First-principles data

BEEF-vdW predicts that scandium niobate (ScNbO4) (Pnc2) has a median optical excitation energy of 6.559 eV. rev-vdW-DF2 predicts that Zn2SbPI2 (Pm) has a median optical excitation energy of 4.102 eV and a mixing energy relative to ZnSbI and ZnPI in the Cmcm structure of 10.52 meV/atom. r2SCANh gives ordered Hf0.5Zr0.5O2 (Pmn21) a median optical excitation energy of 9.806 eV. EV93 gives beta-magnesium molybdate a median optical excitation energy of 7.455 eV. hybrid DFT (HSE06) predicts that ordered Zn0.75Cd0.25Se (Amm2) has a median optical excitation energy of 6.442 eV and a mixing energy relative to ZnSe and CdSe in the P42/mnm structure of 14.18 meV/atom. hybrid DFT (HSE06) gives SnPb5S3TeSe2 (Cm) a median optical excitation energy of 3.054 eV. DFT (r2SCAN) predicts that BiGa2AlN4 (Ama2) has a median optical excitation energy of 5.574 eV. OFR2 predicts that Mg3SnSSe3 (Cm) has a median optical excitation energy of 4.381 eV. hybrid DFT (HSE06) gives RhBiS (P213) a median optical excitation energy of 3.092 eV. ωB97X predicts that Ba4SnS5 (I4/m) has a median optical excitation energy of 10.67 eV. TASK predicts that Ag4B4TeSSe6 (P1) has a median optical excitation energy of 5.829 eV. DFT (r2SCAN) predicts that copper germanium selenide (Cu2GeSe3) (Cmc21) has a median optical excitation energy of 2.300 eV. DFT (r2SCAN) gives SrSnH6 (R-3) a median optical excitation energy of 6.227 eV. LAK predicts that ordered B2CSe0.5S0.5 (I-4) has a median optical excitation energy of 7.667 eV and a mixing energy relative to B2CS and B2CSe in the I-42d structure of 15.42 meV/atom. PBEsol+D3(BJ) predicts that CsH2I (Pmmn) has a median optical excitation energy of 7.245 eV. G0W0+BSE gives Te3SeO8 (Pm) a median optical excitation energy of 6.603 eV. DFT (LDA) gives silver aluminum disulfide (AgAlS2) (P3m1) a median optical excitation energy of 5.182 eV. DFT (PBEsol) gives LaYSc2O8 (Cm) a median optical excitation energy of 7.790 eV and a mixing energy relative to YScO4 and LaScO4 in the Cm structure of 12.37 meV/atom. GW (G₀W₀@r2SCAN) gives Mg3BeGe4P8 (C2) a median optical excitation energy of 5.367 eV. DFT (PBEsol) gives Zn2CdS2Se (Cmc21) a median optical excitation energy of 5.526 eV. DFT (PBEsol) predicts that Co3RhAs4P4 (P1) has a median optical excitation energy of 2.656 eV and a mixing energy relative to RhAsP and CoAsP in the P21/c structure of 15.90 meV/atom. hybrid DFT (HSE06) predicts that ordered MgSb0.5As1.5 (Cmc21) has a median optical excitation energy of 3.969 eV. DFT (PBEsol) predicts that SrLaCuS3 (Cmcm) has a median optical excitation energy of 5.256 eV and a direction-averaged hole mass m_h (harmonic mean) of 0.739 m₀. LC-ωPBE predicts that ordered ZnS0.25Te0.75 (Cm) has a median optical excitation energy of 10.34 eV. hybrid DFT (HSE06) predicts that Cd2TaNbO7 (Cm) has a median optical excitation energy of 9.372 eV. GW (G₀W₀@r2SCAN) predicts that magnesium tetraphosphide (MgP4) (P21/c) has a median optical excitation energy of 5.503 eV. hybrid DFT (HSE06) gives chalcopyrite copper gallium telluride a median optical excitation energy of 4.331 eV. DFT (PBEsol) gives a neutral O vacancy in Na2TlNbO4 (I-42m) (32-atom cell) a median optical excitation energy of 5.852 eV. TPSS predicts that Os2SiGe (P21) has a median optical excitation energy of 2.513 eV. mBJ predicts that Cs2Sr4BiSbO10 (C2/m) has a median optical excitation energy of 9.845 eV. DFT (r2SCAN) gives Rb10CuAuO4Te2 (I4/mmm) a median optical excitation energy of 5.920 eV and a mixing energy relative to Rb5CuO2Te and Rb5AuO2Te in the P4/mmm structure of 0.520 meV/atom. SOGGA11-X gives Cd2Zn2Hg2S3Se3 (Cm) a median optical excitation energy of 8.105 eV.